At the PBEsol level, a (010) slab of chromium manganese arsenide (CrMnAs2) (#26) (18.2 Å film) shows an electron work function of 3.86 eV.
According to LDA, a (100) slab of nickel boride (Ni2B) (#140) (9.9 Å film) has an electron work function of 4.74 eV.